Simulation summary

Ge₅Si(010) (space group P2₁/m, no. 11) (8.0 Å film, hydrogen-capped) was studied in r²SCAN, where its calculated minimum direct band gap equals 1.459 eV.
The (010) surface of SnO (space group P212121) (5.4 Å film) was studied in r²SCAN, where its calculated minimum direct band gap equals 2.533 eV. As measured, bulk SnO (P4/nmm) has a smallest direct gap of 2.5 eV.
Within GGA-PBEsol, BeCdSn₂As₄(100) (space group I-4, no. 82) (14.5 Å film) is found to have a calculated minimum direct band gap of 0.814 eV.
Ba₂OHI (space group C2/m, no. 12) was studied in HSE, where its calculated minimum direct band gap equals 4.594 eV.
GaAlAsSb(11-20) (space group R3m, no. 160) (8.4 Å film) was studied in HSE03, where its calculated minimum direct band gap equals 1.661 eV.
Within HSE, In₅P₄Sb(010) (space group Cm, no. 8) (4.2 Å film) is found to have a calculated minimum direct band gap of 2.431 eV.
Within HISS, IrAsTe(001) (space group P2₁3, no. 198) (9.2 Å film) is found to have a calculated minimum direct band gap of 1.014 eV.
CuGa₂AsSe₂(010) (space group Cmc2₁, no. 36) (6.8 Å film) was studied in HSEsol, where its calculated minimum direct band gap equals 1.885 eV.
SnHgS₂ (space group P-3m1, no. 164) was studied in HSE, where its calculated minimum direct band gap equals 1.033 eV.
KCd₂F₅ (space group Immm, no. 71) was studied in HSE, where its calculated minimum direct band gap equals 5.819 eV.
Within r2SCAN+D3(BJ)+SOC, YScAu₂Ge₂(11-20) (space group P3m1, no. 156) (8.7 Å film) (remark: doubtful: the gap is so narrow that the bands may be crossed or inverted) is found to have a calculated minimum direct band gap of 0.183 eV.
Cs₂Li₃At₅(010) (space group C2/m, no. 12) (9.6 Å film) was studied in GGA-PBEsol, where its calculated minimum direct band gap equals 3.006 eV.